Calculated properties

Au₆Zn₈Sn in R3̄, neutral interstitial tin (Snᵢ), 30-atom cell by r2SCAN -> density of states within about 0.4 eV of the Fermi level 0.225 states/eV per atom
SrNi₂Ge in P6₃/mmc by HSE06 -> density of states within about 0.4 eV of the Fermi level 0.432 states/eV per atom
Nb₂CuAl₃ in P6₃/mmc, palladium incorporated on the copper sublattice (Pd_{Cu}), 8.33% Pd by HISS -> density of states within about 0.4 eV of the Fermi level 0.208 states/eV per atom
V₁₅Ru in Pm3̄m, iron incorporated on the vanadium sublattice (Fe_{V}) (site 4 of 4), 1 in 30 by r2SCAN -> density of states within about 0.4 eV of the Fermi level 1.308 states/eV per atom
CaRuCoSi₂ in I4̄m2 by r2SCAN -> density of states within about 0.4 eV of the Fermi level 0.472 states/eV per atom
diiron boride (Fe₂B) in I4/mcm, copper incorporated on the iron sublattice (Cu_{Fe}), 1 in 16 by r2SCAN -> density of states within about 0.4 eV of the Fermi level 0.422 states/eV per atom, spin polarisation near the Fermi level -39.97 %, net spin moment of the cell 34.48 μB, largest spin moment on one atom 2.559 μB
La₄BiAs₂Se in P2/m, manganese incorporated on the bismuth sublattice (Mn_{Bi}), 1 in 4 by r2SCAN -> density of states within about 0.4 eV of the Fermi level 0.398 states/eV per atom, spin polarisation near the Fermi level -3.26 %, net spin moment of the cell 4.955 μB, largest spin moment on one atom 4.592 μB
Si6C5Ge in Pm, N substituting for C (site 3 of 5), 1 in 10 by r2SCAN -> density of states within about 0.4 eV of the Fermi level 0.113 states/eV per atom
Ta₇Mo in P1̄, vanadium incorporated on the tantalum sublattice (next to 4 Mo and 4 Ta), 1 in 28 by HSE06 -> density of states within about 0.4 eV of the Fermi level 0.975 states/eV per atom
SrMg2Rh2 in P4/mbm by r2SCAN -> density of states within about 0.4 eV of the Fermi level 0.449 states/eV per atom
ZnNiGaO₄ in Imma, cadmium incorporated on the zinc sublattice (Cd_{Zn}), 1 in 4 by PBEsol -> density of states within about 0.4 eV of the Fermi level 0.274 states/eV per atom, spin polarisation near the Fermi level 75.78 %, net spin moment of the cell 3.943 μB, largest spin moment on one atom 0.775 μB
RhSn₂ in I4/mcm by r2SCAN -> density of states within about 0.4 eV of the Fermi level 0.341 states/eV per atom